Computed values

## Co2NiGa3 in P-3m1
DFT (PBEsol) results
unit cell dimension a: 4.037 Å
c lattice constant: 9.882 Å
volumetric mass density: 9.183 g/cm³
average distance from each atom to its closest neighbor: 2.461 Å
minimum nearest-neighbour distance: 2.452 Å